* MgCdO2 (space group R3m): r2SCAN (remark: doubtful) orientationally averaged effective hole mass (harmonic average) 0.814 m_e
* RbAg3Te2 (space group P-3m1), +0.8% biaxial strain in the (0001) plane: RS-DDH calculated minimum direct band gap 3.192 eV
* Ti3InGa2 (space group P4/mmm): rSCAN (remark: doubtful: it includes the strain energy of another functional's geometry) formation enthalpy -0.44 eV atom⁻¹
* Ni3RhSi8 (space group Pm-3m): r2SCAN incompressibility 171 GPa